InBNSb (Cm), 0.5 GPa / PBE+D3(BJ) / lattice constant a: 4.432 angstrom / length of lattice vector b: 5.718 angstrom / lattice parameter c: 5.987 angstrom / density: 6.075 g cm⁻³ / ⟨d_NN⟩: 1.792 angstrom / shortest bond length from In to its first coordination sphere: 2.277 angstrom
Li-Ga compound Li2Ga5 (P4/mbm) / r2SCAN meta-GGA (remark: doubtful: the k-mesh, or the interpolation on it, may be too coarse) / density of states within about 0.4 eV of the Fermi energy: 0.305 states/eV per atom
titanium chromium aluminum carbide (TiCrAlC) (P-6m2), P3m1 ordering, 0% unlike pairs / GGA-PBEsol / density of states within about 0.4 eV of the Fermi energy: 0.598 states/eV per atom / energy relative to the P63mc ordering: 32.83 meV per atom
SnPbGe2 (R3m) / PET-OMAD-S (machine-learned potential) / lowest optical-branch frequency at the BZ center (negative for an imaginary mode): 16.27 cm^-1